Calculated properties

parallel bilayer of H-MoTe2 midway between AbA BcB and AbA CaC stacking, strain: -4% biaxial, stacking order: bottom → top, anions: uppercase by HSE06-D3(BJ) on r²SCAN+rVV10 geometries (remark: not checked against measurements; sensitive to the layer spacing, which this method didn't relax) => energy difference ΔE with respect to the AbA BcB stacking order 35.32 meV per unit cell
unmodified HfO$_{2}$($\bar{1}$11) in the monoclinic phase, ordered monolayer of the thiol C12H26S (R-SH → RS* + H*, R = dodecyl, H* on a surface anion), 1-molecule cell, 2.29 molecules/nm² by r²SCAN+rVV10 on rev-vdW-DF2 geometries (remark: this kind of calculation missed its lab check; such changes were mostly too negative) => surface-dipole contribution to the work function change on coating (vacuum-level step, no band bending) -0.81 eV
gas-phase complex of Mo(CO)5 with HOSiH2OSiH2OH prior to their reaction to form MoH(OSiH2OSiH2OH)(CO)5, singlet; second reactant: a molecular model of a pair of neighbouring silanols; surface modeled: silica by ωB97X-D3(BJ) => H–O distance (bond broken in the reaction) 0.97 Å, Mayer bond index of the H-O bond that the reaction cleaves 0.89, molybdenum–hydrogen distance for the bond that the reaction forms 2.79 Å, Mayer bond order of the Mo–H bond formed in the reaction 0.02, molybdenum–oxygen distance for the bond that the reaction forms 2.35 Å, Mayer bond order of the Mo–O bond formed in the reaction 0.23
dissociative attachment process e + ZrOBr$_{2}$ → Br⁻ + ZrOBr in the gas phase by B2GP-PLYP-D3(BJ)//ωB97X-D3(BJ) (remark: not checked against measurements) => thermodynamic threshold (T = 0 K) 1.23 eV
decomposition of adsorbed CoH(PF$_{3}$)$_{2}$ to adsorbed CoH(PF$_{3}$) and adsorbed PF$_{3}$ on Al/Co-terminated CoAl(110) by harmonic transition-state theory on r²SCAN+rVV10//rev-vdW-DF2 (remark: the same calculation in rev-vdW-DF2 missed its lab check on barriers; a ligand is bound by another atom than usual; the energy of spin polarization is rev-vdW-DF2's; the program warned about an electronic state; may be too high, as its change with spin is borrowed; no saddle, as the path falls straight to the products; the slab's lower magnetic state isn't used) => log10 of the backward rate constant in site⁻¹ s⁻¹ at 300 °C and unit coverages 6.6
amorphous In-Zn oxide (In:Zn = 5:1), O atom (bonded to 4 In; 3.46 Å from the defect) at interstitial H (charge -1; as H on metal; nearest metals In at 1.9 Å, In at 1.9 Å, In at 2.1 Å, In at 3.0 Å and In at 3.2 Å) by LAK on r²SCAN geometries (remark: such values missed their lab check; a learned potential made the glass; usually not the lowest form at this charge) => C_Q(¹⁷O) -2.96 MHz
non-crystalline LaAlO$_{3}$, reaction La-O + NH3 → La-NH2 + H-O of one molecule with one La-O bond, average of 3 typical bonds by PBE0-D3(BJ) on r²SCAN+rVV10 geometries (remark: barely checked against measurements; a learned potential made the glass; probably about 0.2 eV too low, to judge by coupled cluster on molecules; the search is unsure in glasses with a metal; at some sites the attacked bond doesn't fully break; at some sites a higher saddle may lie on the way) => saddle-point energy (isolated molecule + pristine glass taken as zero) 1.82 eV
first intermediate in the aqueous cleavage of the Ge-O bond of GeF3-OSiH3 (a cluster model of SiGe's oxide) by OH⁻, 3 further explicit waters, etchant at 1 mol/L, associative path; at this point: adduct by ωB97M-V/SMD//B3LYP-D4 => Ge(central)–O(leaving) Wiberg index 0.67, charge of the central Ge in Knizia's intrinsic atomic orbital scheme 1.84 e, IAO atomic charge on the departing O atom -0.97 e
amorphous InGaO_x (In/Ga = 1/2), Ga atom (bonded to 5 O; 2.84 Å from the defect) at interstitial H (charge -1; as H on metal; nearest metals In at 1.8 Å, In at 2.0 Å, Ga at 2.8 Å, In at 3.0 Å and In at 3.6 Å) by HSE06 on r²SCAN geometries (remark: such values missed their lab check; a learned potential made the glass; usually not the lowest form at this charge; includes a lasting rearrangement of the glass; the sign means little, as η is near 1) => ⁷¹Ga C_Q 17.3 MHz
ScCp3 adsorbed on Sc/Si-terminated ScSi(010) (axes c < a < b) by r²SCAN+rVV10//rev-vdW-DF2 (remark: the same calculation in rev-vdW-DF2 missed its lab check on binding energies) => adsorption Gibbs free energy ΔG$_{ads}$(T, p) at T = 200 °C and p = 10 Pa, harmonic approximation -0.29 eV, adsorption Gibbs free energy ΔG$_{ads}$(T, p) at T = 300 °C and p = 10 Pa, harmonic approximation -0.02 eV, adsorption Gibbs free energy ΔG$_{ads}$(T, p) at T = 400 °C and p = 10 Pa, harmonic approximation 0.25 eV
amorphous In-Ga-Zn-O (In:Ga:Zn = 10:1:1), In atom (bonded to 5 O at 2.05 to 2.17 Å), quenched, defect-free, sample ID 3 by r2SCAN (remark: such values missed their lab check, which had only other elements; a learned potential made the glass) => C_Q (e²qQ/h) of ¹¹⁵In 285 MHz, EFG tensor asymmetry 0.42
decomposition of adsorbed AlH(CH$_{3}$)Br to adsorbed AlHBr and adsorbed CH$_{3}$ on Al/Sc-terminated Al$_{3}$Sc(111) by optB88-vdW//rev-vdW-DF2 (remark: this method puts whole depositions too far uphill) => reaction energy at infinite separation of the adsorbed species 0.14 eV